Relaxed structures from a DFT study of Al on Ga's site at the Ga core of the 90° Shockley partial in GaAs (F-43m)

They can include metastable forms and reference structures, such as a clean host or a free molecule. Learned potentials proposed many of the starting structures, and made any amorphous part.

The defect in the dipole's cell (AlAs288Ga287), relaxed in r2SCAN:
576
Lattice="19.6274 -19.6999 0.0151 21.968 19.6999 -0.0305 0 0 16.0337" pbc="T T T"
Ga 22.723 -15.997 0.01
As 15.68 -13.53 0.01
As 22.623 -13.54 0.007
Ga 18.003 -12.709 0.011
As 10.981 -10.249 0.022
As 17.97 -10.249 0.008
Ga 20.291 -9.434 0.005
As 20.326 -6.975 0.006
As 27.201 -6.991 -0.001
Ga 22.643 -6.153 0.002
Ga 29.505 -6.203 0.018
Ga 8.594 -6.111 0.018
Ga 15.706 -6.139 0
As 8.509 -3.655 0.02
As 22.765 -3.692 0
As 29.561 -3.745 0.012
Ga 3.81 -2.865 0.014
Ga 18.192 -2.868 0
Ga 25.084 -2.863 -0.007
As 18.535 -0.424 0
Ga 1.104 0.415 0.021
As 35.445 2.828 0.004
As 21.142 2.871 -0.005
Ga 16.641 3.748 -0.001
Ga 23.472 3.709 -0.007
Ga 37.757 3.713 -0.012
As 30.602 6.108 0.031
As 16.71 6.184 0.005
As 23.582 6.163 -0.003
Ga 19.003 6.99 -0.002
Ga 25.911 6.978 0.002
Ga 32.939 6.963 0
As 12.133 9.408 -0.014
As 19.023 9.436 0.002
As 25.947 9.438 -0.002
Ga 14.429 10.202 0.025
Ga 21.319 10.264 -0.006
Ga 28.273 10.264 0.011
As 21.28 12.719 -0.01
As 28.247 12.727 -0.006
Ga 16.686 13.462 -0.009
Ga 23.583 13.544 -0.012
As 23.472 15.999 -0.022
Ga 18.848 16.799 -0.02
As 3.445 -0.415 0.078
Ga 7.905 0.403 0.057
Ga 30.586 3.622 0.085
As 14.403 12.642 0.068
Ga 31.871 -3.017 0.215
Ga 13.887 0.616 0.267
As 32.428 -0.627 0.724
Ga 11.639 0.605 1.297
As 34.722 -0.616 1.742
As 12.244 -3.566 1.849
Ga 12.18 -6.049 1.945
As 28.791 -0.475 1.948
Ga 24.327 0.427 1.932
As 10.969 2.927 1.893
Ga 8.704 7.008 1.944
As 16.982 -16.815 2.011
Ga 19.287 -15.985 2.015
As 19.171 -13.533 2.012
As 26.045 -13.507 1.988
Ga 14.473 -12.741 2.016
Ga 21.477 -12.715 2.009
As 14.467 -10.259 2.009
As 21.44 -10.26 2.007
As 28.306 -10.26 1.988
Ga 30.615 -9.512 2
Ga 9.818 -9.385 2.03
Ga 16.803 -9.432 2.014
Ga 23.742 -9.434 2.006
As 30.605 -7.083 2.007
As 16.842 -6.964 2.019
As 23.77 -6.982 2.005
As 9.829 -6.894 2.017
Ga 19.179 -6.152 2.011
Ga 26.074 -6.175 2
As 5.023 -3.669 2.027
As 19.308 -3.692 2.016
As 26.167 -3.718 1.998
Ga 35.104 -3.036 2.008
Ga 21.644 -2.858 2.001
Ga 28.47 -2.933 2.013
Ga 14.688 -2.81 1.979
As 21.973 -0.409 1.984
Ga 17.5 0.41 2.03
Ga 39.271 0.432 1.971
As 4.237 2.871 1.999
As 17.717 2.868 2.003
As 24.637 2.874 1.987
Ga 34.155 3.577 2.008
Ga 20.019 3.698 2.003
Ga 27.009 3.672 1.997
Ga 6.492 3.752 1.96
Ga 13.212 3.816 1.967
As 27.089 6.141 2
As 34.102 6.077 1.995
As 13.27 6.235 2
As 20.128 6.153 2.002
Ga 29.436 6.947 2.041
Ga 15.573 6.981 2.009
Ga 22.435 6.987 2.002
As 15.58 9.417 2.025
As 22.472 9.445 2.001
As 29.463 9.434 2.014
Ga 17.869 10.238 2.007
Ga 24.786 10.272 2.001
As 17.83 12.686 2.007
As 24.761 12.733 1.996
Ga 20.115 13.523 1.996
Ga 27.079 13.571 2.001
As 20.003 15.976 1.984
Ga 22.283 16.816 1.981
As 21.956 19.273 1.985
Ga 32.889 -6.305 2.115
Ga 7.343 -2.792 2.063
As 15.21 -0.399 2.059
Ga 4.647 0.422 2.065
As 31.708 2.774 2.138
As 32.853 -3.873 2.239
As 7.031 -0.338 2.201
Ga 31.034 0.398 2.454
As 11.755 -0.361 3.631
Ga 11.195 -2.749 3.913
As 38.074 -0.429 3.914
Ga 27.646 0.406 3.903
Ga 35.691 0.416 3.88
Ga 9.858 3.798 3.922
As 9.846 6.23 3.94
As 20.439 -16.824 4.018
Ga 22.732 -15.996 4.021
As 15.677 -13.541 4.015
As 22.619 -13.545 4.014
Ga 18.001 -12.718 4.014
Ga 24.91 -12.723 4.007
As 10.982 -10.259 4.027
As 17.972 -10.259 4.013
As 24.865 -10.277 4.007
Ga 27.16 -9.48 3.997
Ga 13.306 -9.385 4.005
Ga 20.292 -9.441 4.011
As 20.329 -6.983 4.01
As 27.158 -7.046 4.005
As 13.325 -6.897 3.984
Ga 29.467 -6.336 4.011
Ga 22.641 -6.154 4.007
Ga 15.682 -6.108 4.02
Ga 8.674 -5.999 4.028
As 29.46 -3.92 4.001
As 36.235 -3.769 4.032
As 22.761 -3.698 4.002
As 15.78 -3.642 4.029
As 8.7 -3.492 4.031
Ga 3.783 -2.877 4.019
Ga 25.075 -2.876 3.998
Ga 18.163 -2.849 4.017
As 3.442 -0.423 4.018
As 25.348 -0.422 3.973
Ga 1.125 0.421 3.995
Ga 14.054 0.395 4.046
Ga 20.873 0.421 4.022
As 28.149 2.83 4.024
As 14.285 2.868 3.955
As 21.155 2.872 4.003
As 35.415 2.859 3.996
As 7.573 2.996 3.989
Ga 16.58 3.682 4.001
Ga 23.486 3.704 3.995
Ga 37.754 3.701 3.978
As 16.681 6.137 4.011
As 23.596 6.165 4
Ga 32.941 6.948 4.009
Ga 12.136 7.013 4.002
Ga 18.98 6.96 4.005
Ga 25.926 6.99 4.002
As 12.128 9.441 4.009
As 19.01 9.412 4.007
As 25.97 9.459 4.001
Ga 14.438 10.191 4.037
Ga 21.307 10.25 4.005
Ga 28.301 10.304 4.01
As 21.271 12.706 4
As 28.307 12.787 4
Ga 16.687 13.48 4.019
Ga 23.572 13.532 3.997
As 23.454 15.986 3.987
Ga 18.85 16.818 3.98
As 18.524 -0.406 4.074
Ga 30.569 3.614 4.133
As 30.597 6.1 4.073
As 14.421 12.621 4.078
Ga 31.669 -3.045 4.243
Ga 8.069 0.607 4.288
As 31.154 -0.64 4.771
Ga 10.308 0.597 5.326
As 28.851 -0.622 5.762
As 34.776 -0.48 5.927
Ga 39.249 0.42 5.928
As 10.94 2.921 5.904
As 16.959 -16.824 6.016
Ga 19.272 -15.997 6.02
As 19.161 -13.541 6.022
As 26.044 -13.506 6.025
Ga 14.51 -12.699 6.019
Ga 21.47 -12.724 6.02
As 21.432 -10.268 6.018
As 28.308 -10.262 6.001
As 14.486 -10.232 6.006
Ga 30.609 -9.487 6.029
Ga 9.818 -9.39 6.03
Ga 16.818 -9.422 6.015
Ga 23.733 -9.445 6.01
As 30.603 -7.056 6.038
As 16.856 -6.963 6.01
As 23.756 -6.995 6.013
As 9.828 -6.899 6.029
Ga 19.189 -6.152 6.013
Ga 26.06 -6.205 6.01
Ga 12.176 -6.05 6.008
As 26.127 -3.758 6.01
As 4.999 -3.699 6.015
As 19.318 -3.697 6.008
As 12.229 -3.564 6.005
Ga 28.425 -3.027 5.985
Ga 21.653 -2.864 6.009
Ga 35.078 -2.945 6.018
Ga 7.306 -2.811 6.014
As 21.989 -0.417 6.017
Ga 24.306 0.439 5.997
As 4.234 2.876 6.013
As 17.696 2.864 6.011
As 24.621 2.884 6.008
Ga 13.231 3.71 5.969
Ga 20.013 3.687 6.004
Ga 26.976 3.701 6.001
Ga 34.235 3.693 6.038
Ga 6.498 3.754 6.018
As 20.123 6.146 6.009
As 13.256 6.16 5.99
As 27.077 6.161 6.014
As 34.155 6.155 6.011
Ga 8.709 6.998 5.962
Ga 15.554 6.956 6.017
Ga 22.433 6.976 6.004
Ga 29.421 6.975 6.049
As 15.574 9.398 6.038
As 22.468 9.434 6.006
As 29.457 9.452 6.023
Ga 17.867 10.219 6.011
Ga 24.783 10.258 6.005
As 17.838 12.665 6.01
As 24.751 12.716 5.999
Ga 20.115 13.528 6.002
Ga 27.066 13.548 5.997
As 20.004 15.987 5.989
Ga 22.286 16.826 5.99
As 21.973 19.285 5.965
Ga 32.898 -6.293 6.092
Ga 14.642 -2.78 6.056
As 6.749 -0.402 6.094
Ga 4.469 0.413 6.055
Ga 17.325 0.419 6.071
As 32.866 -3.859 6.173
As 14.932 -0.331 6.197
As 31.908 2.826 6.152
Ga 32.55 0.443 6.46
As 10.199 -0.388 7.636
Ga 10.815 -2.774 7.913
As 25.507 -0.421 7.938
Ga 27.899 0.419 7.897
Ga 35.929 0.392 7.883
Ga 9.873 3.768 7.924
As 20.431 -16.826 8.027
Ga 22.723 -15.997 8.027
As 15.68 -13.53 8.027
As 22.623 -13.54 8.024
Ga 18.003 -12.709 8.028
Ga 24.906 -12.681 8.016
As 10.981 -10.249 8.039
As 17.97 -10.249 8.025
As 24.878 -10.237 8.016
Ga 13.315 -9.413 8.015
Ga 20.291 -9.434 8.022
Ga 27.183 -9.44 8.004
As 20.325 -6.975 8.022
As 27.201 -6.991 8.016
As 13.356 -6.941 7.991
Ga 22.643 -6.153 8.019
Ga 29.505 -6.203 8.035
Ga 8.596 -6.114 8.035
Ga 15.705 -6.138 8.017
As 36.226 -3.795 8.005
As 8.503 -3.658 8.034
As 15.833 -3.683 8.011
As 22.765 -3.692 8.017
As 29.561 -3.745 8.029
Ga 3.809 -2.865 8.031
Ga 18.192 -2.868 8.017
Ga 25.084 -2.863 8.009
As 18.535 -0.424 8.017
As 38.224 -0.436 7.966
Ga 1.104 0.415 8.038
Ga 20.855 0.422 8
As 35.445 2.828 8.02
As 7.629 2.878 7.998
As 21.142 2.871 8.012
As 28.186 2.858 7.983
As 14.359 2.998 8.006
Ga 16.641 3.749 8.016
Ga 23.472 3.709 8.01
Ga 37.757 3.713 8.005
As 30.602 6.108 8.048
As 9.841 6.202 7.96
As 16.71 6.184 8.022
As 23.582 6.163 8.014
Ga 12.138 6.976 7.991
Ga 19.003 6.99 8.014
Ga 25.911 6.978 8.019
Ga 32.939 6.962 8.017
As 12.133 9.408 8.003
As 19.023 9.437 8.019
As 25.947 9.438 8.015
Ga 14.428 10.202 8.042
Ga 21.319 10.264 8.011
Ga 28.273 10.263 8.027
As 21.28 12.719 8.007
As 28.247 12.727 8.011
Ga 16.686 13.462 8.007
Ga 23.583 13.544 8.005
As 23.472 15.999 7.995
Ga 18.848 16.799 7.997
As 3.446 -0.415 8.095
Ga 7.908 0.397 8.074
Ga 30.586 3.622 8.102
As 14.403 12.642 8.085
Ga 31.871 -3.017 8.232
Ga 13.888 0.616 8.286
As 32.428 -0.627 8.741
Ga 11.644 0.607 9.32
As 34.722 -0.616 9.759
As 12.242 -3.566 9.868
Ga 24.328 0.427 9.949
As 10.97 2.929 9.91
As 16.982 -16.815 10.028
Ga 19.287 -15.985 10.032
As 19.171 -13.533 10.029
As 26.045 -13.507 10.004
Ga 14.473 -12.741 10.033
Ga 21.477 -12.715 10.026
As 14.467 -10.259 10.026
As 21.44 -10.26 10.023
As 28.306 -10.26 10.004
Ga 30.615 -9.511 10.017
Ga 9.818 -9.385 10.047
Ga 16.803 -9.432 10.031
Ga 23.742 -9.434 10.023
As 30.605 -7.083 10.024
As 16.842 -6.964 10.035
As 23.77 -6.982 10.021
As 9.829 -6.894 10.034
Ga 19.179 -6.152 10.028
Ga 26.074 -6.175 10.017
Ga 12.18 -6.047 9.96
As 5.024 -3.669 10.044
As 19.308 -3.692 10.032
As 26.167 -3.718 10.014
Ga 35.104 -3.036 10.025
Ga 21.644 -2.858 10.018
Ga 28.47 -2.933 10.029
Ga 14.686 -2.808 9.995
As 28.791 -0.475 9.965
As 21.973 -0.409 10
Ga 17.502 0.411 10.047
Ga 39.271 0.432 9.988
As 4.237 2.871 10.015
As 17.717 2.868 10.02
As 24.637 2.874 10.004
Ga 34.155 3.577 10.025
Ga 20.019 3.698 10.02
Ga 27.009 3.672 10.014
Ga 6.492 3.752 9.976
Ga 13.212 3.817 9.985
As 27.089 6.141 10.017
As 34.102 6.077 10.012
As 13.27 6.236 10.017
As 20.128 6.153 10.019
Ga 8.703 7.008 9.96
Ga 15.574 6.982 10.026
Ga 22.435 6.988 10.019
As 15.581 9.418 10.042
As 22.472 9.446 10.018
As 29.463 9.434 10.031
Ga 17.87 10.239 10.024
Ga 24.786 10.273 10.018
As 17.831 12.687 10.023
As 24.761 12.733 10.013
Ga 20.115 13.523 10.013
Ga 27.079 13.571 10.018
As 20.003 15.977 10.001
Ga 22.283 16.816 9.998
As 21.956 19.273 10.002
Ga 32.889 -6.305 10.131
Ga 7.346 -2.791 10.082
As 15.212 -0.399 10.076
Ga 4.648 0.423 10.082
Ga 29.436 6.947 10.058
As 7.031 -0.338 10.22
As 31.708 2.774 10.155
As 32.853 -3.873 10.256
Ga 31.034 0.398 10.47
As 11.754 -0.36 11.651
Ga 11.196 -2.749 11.93
As 38.074 -0.429 11.931
Ga 27.646 0.407 11.92
Ga 35.691 0.416 11.897
Ga 9.858 3.801 11.938
As 20.439 -16.824 12.035
Ga 22.732 -15.996 12.037
As 15.677 -13.541 12.032
As 22.619 -13.545 12.031
Ga 18.001 -12.717 12.031
Ga 24.91 -12.723 12.023
As 10.982 -10.259 12.044
As 17.972 -10.259 12.03
As 24.865 -10.277 12.024
Ga 27.16 -9.48 12.014
Ga 13.306 -9.384 12.022
Ga 20.292 -9.441 12.028
As 20.329 -6.983 12.027
As 27.158 -7.046 12.021
As 13.325 -6.896 12
Ga 29.467 -6.336 12.028
Ga 22.641 -6.154 12.023
Ga 15.683 -6.108 12.037
Ga 8.674 -5.998 12.045
As 29.46 -3.92 12.017
As 36.235 -3.769 12.048
As 22.761 -3.698 12.019
As 15.782 -3.642 12.045
As 8.701 -3.491 12.049
Ga 3.784 -2.877 12.036
Ga 25.075 -2.876 12.015
Ga 18.164 -2.849 12.033
As 3.442 -0.422 12.034
As 25.348 -0.422 11.99
Ga 1.126 0.421 12.012
Ga 20.874 0.421 12.039
As 28.149 2.83 12.041
As 14.286 2.868 11.972
As 21.155 2.872 12.02
As 35.415 2.859 12.013
As 7.574 2.998 12.005
Ga 16.58 3.682 12.018
Ga 23.486 3.704 12.012
Ga 37.754 3.701 11.995
As 16.681 6.137 12.028
As 9.846 6.232 11.957
As 23.596 6.165 12.017
Ga 32.941 6.948 12.025
Ga 12.136 7.014 12.019
Ga 18.98 6.96 12.022
Ga 25.926 6.99 12.018
As 12.128 9.442 12.025
As 19.01 9.412 12.023
As 25.97 9.459 12.018
Ga 21.307 10.25 12.022
Ga 28.301 10.304 12.027
As 21.271 12.706 12.017
As 28.307 12.788 12.017
Ga 16.687 13.48 12.036
Ga 23.572 13.532 12.013
As 23.455 15.987 12.004
Ga 18.85 16.818 11.997
As 18.526 -0.406 12.091
Ga 14.053 0.395 12.063
Ga 30.569 3.614 12.149
As 30.597 6.1 12.09
Ga 14.438 10.192 12.054
As 14.421 12.621 12.095
Ga 31.669 -3.045 12.259
Ga 8.07 0.609 12.306
As 31.154 -0.639 12.787
Ga 10.308 0.603 13.346
As 28.851 -0.622 13.779
As 34.776 -0.48 13.944
Ga 39.249 0.42 13.945
As 10.941 2.924 13.92
As 16.959 -16.824 14.033
Ga 19.272 -15.996 14.037
As 19.161 -13.541 14.038
As 26.044 -13.504 14.041
Ga 14.51 -12.699 14.036
Ga 21.47 -12.724 14.037
As 21.432 -10.268 14.035
As 28.308 -10.262 14.018
As 14.486 -10.232 14.023
Ga 30.609 -9.486 14.046
Ga 9.818 -9.389 14.047
Ga 16.818 -9.423 14.032
Ga 23.733 -9.445 14.026
As 16.856 -6.963 14.026
As 23.756 -6.995 14.029
As 9.829 -6.898 14.047
Ga 19.19 -6.152 14.03
Ga 26.06 -6.205 14.027
Ga 12.177 -6.049 14.024
As 26.127 -3.758 14.027
As 4.999 -3.698 14.032
As 19.319 -3.697 14.025
As 12.233 -3.56 14.025
Ga 28.425 -3.027 14.002
Ga 21.654 -2.864 14.026
Ga 35.078 -2.944 14.035
Ga 7.306 -2.811 14.035
As 21.989 -0.417 14.034
Ga 24.306 0.439 14.014
As 4.233 2.876 14.03
As 17.696 2.864 14.027
As 24.621 2.884 14.025
Ga 13.232 3.711 13.985
Ga 20.013 3.687 14.021
Ga 26.976 3.701 14.018
Ga 6.498 3.755 14.034
As 20.123 6.146 14.025
As 13.257 6.161 14.007
As 27.078 6.162 14.03
As 34.155 6.155 14.028
Ga 8.709 6.999 13.979
Ga 15.554 6.956 14.033
Ga 22.433 6.976 14.021
As 22.469 9.434 14.023
As 29.458 9.453 14.039
Ga 17.867 10.219 14.028
Ga 24.783 10.258 14.022
As 17.838 12.665 14.027
As 24.751 12.717 14.016
Ga 20.115 13.528 14.019
Ga 27.067 13.548 14.014
As 20.004 15.987 14.006
Ga 22.287 16.826 14.007
As 21.973 19.285 13.982
As 30.603 -7.056 14.055
Ga 32.898 -6.293 14.109
Ga 14.645 -2.782 14.07
As 6.749 -0.401 14.111
Ga 4.469 0.413 14.072
Ga 17.326 0.419 14.087
Ga 34.235 3.693 14.055
Ga 29.421 6.976 14.066
As 15.574 9.399 14.055
As 32.866 -3.858 14.189
As 14.933 -0.332 14.212
As 31.908 2.826 14.169
Ga 32.55 0.443 14.477
As 10.188 -0.396 15.651
Al 10.82 -2.77 15.932
Ga 27.899 0.419 15.914
Ga 35.929 0.392 15.9
Ga 9.873 3.769 15.941
As 20.431 -16.826 16.044
Ga 24.906 -12.681 16.033
As 24.878 -10.237 16.033
Ga 13.315 -9.412 16.032
Ga 27.183 -9.44 16.022
As 13.356 -6.94 16.008
As 36.226 -3.795 16.022
As 15.833 -3.683 16.028
As 25.507 -0.421 15.955
As 38.224 -0.436 15.982
Ga 20.855 0.422 16.017
As 7.629 2.881 16.015
As 28.186 2.858 16
As 14.359 2.998 16.022
As 9.841 6.203 15.978
Ga 12.138 6.976 16.008
